DFT results

With r2SCAN+rVV10, we obtain for a V_In[0] center in InTe2Se (P21/m, #11) a M_tot(with vacancy) − M_tot(pristine) of 0.00 μB. With r2SCAN+rVV10, we obtain for a V_S[0] center in ScInS3 (Cmc21, #36) a M_tot(with vacancy) − M_tot(pristine) of 0.00 μB. Calculations on a V_Se[0] center in K2GeSe3 (P-1, #2) with r2SCAN+rVV10 yield a M_tot(with vacancy) − M_tot(pristine) of 0.00 μB. Calculations on a neutral N vacancy in Ti3AlN (Cmcm) with DFT (r2SCAN) yield a M_tot(with vacancy) − M_tot(pristine) of 0.00 μB. With DFT (r2SCAN), we obtain for a V_O[0] center in Ag2BiO3 (Pnn2, #34) a M_tot(with vacancy) − M_tot(pristine) of 0.00 μB. With r2SCAN+rVV10, we obtain for a V_Ag[0] center in AgSbTe (Pnma, #62) a M_tot(with vacancy) − M_tot(pristine) of 0.00 μB. Calculations on a neutral In vacancy in NaInTe2 (I4/mcm) with r2SCAN+rVV10 yield a M_tot(with vacancy) − M_tot(pristine) of 1 μB. Calculations on a V_Sc[0] center in Sc5Rh2Ga4 (Pbam, #55) with DFT (r2SCAN) yield a M_tot(with vacancy) − M_tot(pristine) of 0.00 μB. With DFT (r2SCAN), we obtain for a V_Nb[0] center in 1:2 ordered perovskite Ba3MgNb2O9 a M_tot(with vacancy) − M_tot(pristine) of 1 μB. With DFT (r2SCAN), we obtain for a V_C[0] center in Nb2AlC MAX phase a M_tot(with vacancy) − M_tot(pristine) of 0.00 μB. With r2SCAN+rVV10, we obtain for a V_O[0] center in Pb3SnO5 (P21, #4) a M_tot(with vacancy) − M_tot(pristine) of 0.00 μB. Calculations on a V_O[0] center in SrPbGeO4 (P212121, #19) with DFT (r2SCAN) yield a M_tot(with vacancy) − M_tot(pristine) of 0.00 μB. With DFT (r2SCAN), we obtain for a V_Zn[0] center in Sr5Pt2Zn5 (Cmcm, #63) a M_tot(with vacancy) − M_tot(pristine) of 0.00 μB. With DFT (r2SCAN), we obtain for a neutral Ag vacancy in TbMgAg (P-62m) (remark: 4f moments left out) a M_tot(with vacancy) − M_tot(pristine) of 0.00 μB. With r2SCAN+U, we obtain for a neutral O vacancy in FeIn(BO3)2 (R-3) a M_tot(with vacancy) − M_tot(pristine) of 2 μB. With r2SCAN+rVV10, we obtain for a V_Cu[0] center in CuCdAlTe3 (Cm, #8) a M_tot(with vacancy) − M_tot(pristine) of 0.00 μB. Calculations on a V_Ni[0] center in trirutile-type NiTa2O6 with DFT (r2SCAN) yield a M_tot(with vacancy) − M_tot(pristine) of 2.36 μB. Calculations on a neutral Zn vacancy in ZnTe (F-43m) with r2SCAN+rVV10 yield a M_tot(with vacancy) − M_tot(pristine) of 0.00 μB. With r2SCAN+rVV10, we obtain for a V_Bi[0] center in Ag3BiTe4 (C2/m, #12) a M_tot(with vacancy) − M_tot(pristine) of 0.00 μB. With DFT (r2SCAN), we obtain for a neutral N vacancy in Zr6ON5 (C2/m) a M_tot(with vacancy) − M_tot(pristine) of 0.00 μB. Calculations on a neutral O vacancy in TlAcO3 (P21/m) with DFT (r2SCAN) yield a M_tot(with vacancy) − M_tot(pristine) of 0.00 μB. Calculations on a V_Al[0] center in Hf3AlC2 MAX phase with DFT (r2SCAN) yield a M_tot(with vacancy) − M_tot(pristine) of 0.00 μB. With DFT (r2SCAN), we obtain for a V_Si[0] center in LiBi3Si2O9 (P21/c, #14) a M_tot(with vacancy) − M_tot(pristine) of 2 μB. Calculations on a neutral Cr vacancy in Li4Fe3Cr3Nb2O16 (Cm) with r2SCAN+U yield a M_tot(with vacancy) − M_tot(pristine) of -6 μB.